Task: estimate the r2SCAN+rVV10 shifted to the HSE06 gap result for K3Al2P3 (P21/m).
Answer: refractive index at 589 nm (nearly perpendicular to the bc plane) 2.54, refractive index at 589 nm (at 8° from c) 2.67 and refractive index at 589 nm (along b) 2.77

Task: estimate the r2SCAN meta-GGA result for HfNi2P2 (P-3m1).
Answer: states at the Fermi level 0.51 per eV per atom

Q: What does r2SCAN meta-GGA give for Pd3CuGa2 (Ibam)?
A: The absorption of a small sphere in water (400 to 700 nm) is 17 μm²/μm³ and the absorption of a small sphere in water (700 to 1350 nm) is 6.1 μm²/μm³.

Q: What does r2SCAN+rVV10 give for La5Au2O2 (Fmmm)?
A: The shear modulus is 21.5 GPa, the Young's modulus is 58.8 GPa, the Poisson ratio is 0.36, the density is 7.87 g/cm³, the hydrostatic bulk modulus is 72.2 GPa and the universal anisotropy index is 0.14.

Task: estimate the r2SCAN meta-GGA result for Mg8Mn (I4/mmm).
Answer: site moments (Mn) 4.29 μB

Task: estimate the r2SCAN meta-GGA result for ω-hafnium metal.
Answer: states at the Fermi level 0.67 per eV per atom

Q: What does HSE06 hybrid DFT give for α-cadmium monouranate?
A: The calculated least direct gap is 3.78 eV, the calculated band gap with spin-orbit coupling is 3.33 eV and the calculated least direct gap with spin-orbit coupling is 3.54 eV.

Q: What does r2SCAN meta-GGA give for LiPuO3 (Pnma)?
A: The calculated band gap is 0.56 eV.